ordered In<sub>0.5</sub>Ga<sub>0.5</sub>P<sub>0.5</sub>As<sub>0.5</sub> (R3m), (0001)-plane biaxial strain: -1.5% | MACE-MPA-0 (machine-learned potential) | volume per atom: 24.7 Å³/atom